DFT results

We ran r2SCAN meta-GGA on Al3PAs2 (Imm2) (at 2 GPa) and found that its lowest optical phonon at the zone centre (negative if imaginary) is 101.6 cm⁻¹, its mean lattice thermal conductivity at 300 K is 59.10 W/(m K) and its mean lattice thermal conductivity at 300 K with a single isotope of each element is 59.10 W/(m K).
We ran HSE06 hybrid DFT on TiNi2P2 (P-3m1, No. 164) and found that its lowest optical phonon at the zone centre (negative if imaginary) is 134.2 cm⁻¹.
We ran r2SCAN meta-GGA on Sr2MnSeO6 (I4/m, No. 87) (at the lattice parameters of Sr2MnTeO6) and found that its lowest optical phonon at the zone centre (negative if imaginary) is -454.6 cm⁻¹.
We ran DFT (PBEsol) on Y2ZnGeN4 (I-4, No. 82) (at the lattice parameters of Sc2ZnGeN4) and found that its lowest optical phonon at the zone centre (negative if imaginary) is 98.54 cm⁻¹.
When Nb5Mo3 (P4/mmm, No. 123) ((100) in-plane biaxial strain of +1%) is calculated with DFT (PBEsol), the lowest optical phonon at the zone centre (negative if imaginary) is 53.41 cm⁻¹.
We ran DFT (PBEsol) on W2GaC (R3m, No. 160) and found that its lowest optical phonon at the zone centre (negative if imaginary) is 97.16 cm⁻¹.
We ran r2SCAN meta-GGA on L10 VIr (P4/mmm) (+1% biaxial strain in the (100) plane, other dimensions held) and found that its lowest optical phonon at the zone centre (negative if imaginary) is 164.6 cm⁻¹.
We ran r2SCAN+D3(BJ)-ATM on La2LuScO6 (P-6m2) and found that its lowest optical phonon at the zone centre (negative if imaginary) is 85.97 cm⁻¹, its mean electronic relative permittivity is 3.577, its long-wavelength refractive index (mean over directions) is 1.891 and its birefringence (extraordinary less ordinary index) is 0.249.